Computed values

Task: estimate the GGA-PBEsol result for MgGa2SiAs4 (space group Ama2).
Answer: ΔEf -0.24 eV/atom

Q: What does GGA-PBEsol give for Ti4Ru3Al (space group Pmmm)?
A: The theoretical band-gap energy is 0.00 eV.

Task: estimate the WC result for CaTiCl6 (space group R-3m) (remark: doubtful: it relaxed to a cell whose proportions differ from the given one's by over 8%; without LO-TO splitting).
Answer: highest optical phonon frequency at Γ 371 cm^-1

Q: What does GGA-PBEsol give for Ca3NiMnO6 (space group R-3c) (-2.4% biaxial strain in the (11-20) plane) (remark: not the ground state)?
A: The magnetic moment is 0.45 μ_B/atom.

Task: estimate the r²SCAN result for a free-standing 2D crystal of Ag2BrI (remark: doubtful).
Answer: electron affinity 4.21 eV

Q: What does evGW0@PBEsol give for IF5 (space group Cmc21) (pressure: 3 GPa)?
A: The theoretical band-gap energy is 8.37 eV.

Q: What does r²SCAN+D3(BJ) give for Hf2PtTe6 (space group R-3)?
A: The Voigt–Reuss–Hill shear modulus is 14.08 GPa, the modulus of elasticity (Hill average) is 35.78 GPa, the single-crystal elastic constant C11 is 67.23 GPa, the single-crystal elastic constant C12 is 22.53 GPa, the single-crystal elastic constant C13 is 12.06 GPa and the single-crystal elastic constant C33 is 29.47 GPa.

Task: estimate the SevenNet-l3i5 (machine-learned potential) result for Fe2Co4AlZn (space group P4/nmm).
Answer: single-crystal elastic constant C44 102.9 GPa, Hill-averaged Poisson ratio 0.368, longitudinal wave velocity of the polycrystalline aggregate 5.557 km s⁻¹, vt (polycrystal) 2.536 km s⁻¹ and Debye temperature from elastic constants 374.2 K

Task: estimate the GGA-PBEsol result for LuNi5 (space group P6/mmm).
Answer: density of states N(E) averaged over approximately EF ± 0.2 eV 1.077 states/eV per atom, spin polarization around the Fermi energy -17.16 % and largest atomic spin magnetic moment 0.351 μB

Q: What does HSE give for PrAuO3 (space group R-3c) (cell parameters taken from PrCuO3)?
A: The theoretical band-gap energy is 0.00 eV.

Q: What does GLLB-SC give for RbInI4O12 (space group C2) (remark: doubtful)?
A: The direction-averaged hole mass mh (harmonic mean) is 5.327 m0.

Q: What does EAM (force field) give for CoCu8 (space group I4/mmm)?
A: The frequency of the lowest Γ-point optical mode (negative values denote imaginary frequencies) is 138.1 cm^-1.

Q: What does LDA give for RuFeP4 (space group P2/m) (remark: doubtful: the gap is so narrow that the bands may be inverted)?
A: The direction-averaged hole mass mh (harmonic mean) is 0.561 m0.

Task: estimate the PET-OMat-S (machine-learned potential) result for ZrNi2Sb2 (space group I4/mmm) (remark: without LO-TO splitting).
Answer: highest optical phonon frequency at Γ 235 cm^-1

Task: estimate the r²SCAN result for BaAl2TiO6 (space group R-3) (ordered R-3 structure with 33% unlike-atom pairs).
Answer: ΔEf -3.26 eV/atom

Q: What does HSE give for AlSb (space group Cmcm)?
A: The theoretical band-gap energy is 0.00 eV.
Measurements on AlSb (sphalerite, F-43m) find a band gap of 1.6 eV (298 K).